Simulation summary

Pt2Si (space group Pnma) by DFT-r2SCAN => E_form -0.6 eV/atom [observed: Pt2Si (I4/mmm): formation enthalpy -213 kJ/mol (298 K)]
LaNi2Ge2 (space group I4/mmm) by DFT-r2SCAN => E_form -0.7 eV/atom
Zn3Li2S4 (space group P-4m2) by DFT-r2SCAN => E_form -1.1 eV/atom
ScZr2Po3Te3 (space group P-31m) by r2SCAN+rVV10 => E_form -0.9 eV/atom
CsSiN2H (space group Cmcm) by r2SCAN+rVV10 => E_form -0.8 eV/atom
PtB (space group P63/mmc) by DFT-r2SCAN => E_form 0.1 eV/atom
PtV9 (space group R-3m) by DFT-PBE => E_form -0.2 eV/atom
Tm2BC2 (space group I4/mmm) by DFT-r2SCAN => E_form -0.7 eV/atom
Pd2PrH2 (space group P6/mmm) by DFT-r2SCAN => E_form -0.6 eV/atom
BiTlOF2 (space group P4/nmm) by vdW-DF-cx => E_form -1.8 eV/atom
SnLuRbO4 (space group Pnma) by DFT-r2SCAN => E_form -2.5 eV/atom
Os2Th (space group Fd-3m) by DFT-PBE => E_form -0.2 eV/atom
Nb3BrCl6 (space group I4/mmm) by r2SCAN+rVV10 => E_form -1.5 eV/atom
Ra2Pt2H (space group P-6m2) by DFT-r2SCAN => E_form -0.7 eV/atom
Cu2ThCaSi2 (space group P-3m1) by DFT-r2SCAN => E_form -0.6 eV/atom
SnCaSr3O6 (space group R-3c) by DFT-r2SCAN => E_form -2.8 eV/atom